1. a-Ta2O5 (4.7 OH/nm²), reaction O-H* + O-Hf(C5H5)(NMe2)2* → (O)2Hf(C5H5)(NMe2)* + HNMe2 (later ligand exchange; following O-H* + HfCp(NMe2)3 → O-Hf(C5H5)(NMe2)2* + HNMe2; the grafted Hf is bonded to one O of the surface), computational cell spanning 1.27 nm^2: HSE06-D3(BJ)//r2SCAN+rVV10 (remark: not checked against measurements; one patch of a glass that a learned potential made; the starting surface has a lower form) reaction energy (to the separated products) 0.35 eV, reaction energy (to the separated products, at the best site found) 0.04 eV, reaction energy (to the adsorbed products, before desorption) -0.69 eV, desorption energy of the gaseous product 1.04 eV
2. amorphous SiO2 containing one OH for every six silicon atoms (simulated as Si36O75H6), reaction Si-O + HBr → Si-Br + H-O of one molecule with one Si-O bond, attack at the Si of one SiO4 unit, 1.61 Å bond taken as typical, leaving O shared by 2 Si with a bridging angle of 170°: r2SCAN on r2SCAN+rVV10 geometries (remark: the same calculation in r2SCAN+rVV10 missed its lab check on reaction energies; the glass is a bond-switching model; the attacked bond doesn't fully break) reaction energy (from the free gas and the empty glass, negative if favourable) 1.61 eV
3. amorphous SiO2 with a surface F coverage of 4.1 nm⁻², etch step (*O)2SiF2 + ClF3(g) → (*O)SiF3 + *OClF2 (ClF3 breaking the Si-O back bond), site: Si, initial bonds: F 1.56 Å, F 1.58 Å, O 1.60 Å, O 1.61 Å, bond broken: 1.61 Å, cell area: 1.45 nm²: rev-vdW-DF2//r2SCAN+rVV10 (remark: not checked against measurements; one patch of a glass that a learned potential made; one site of one small amorphous model; other bonds change too; the surface is metastable, as it has a lower form) reaction energy (from the separated reactants to the product, at the best site found) -0.49 eV
4. reaction HMe-amd* → Me-amd* + H* on Al/Cu-terminated θ-CuAl2(101), HMe-amd: N,N'-dimethylacetamidine, Me-amd: N,N'-dimethylacetamidinate: r2SCAN+rVV10//rev-vdW-DF2 (remark: not checked against measurements) reaction energy (each species adsorbed separately) -0.42 eV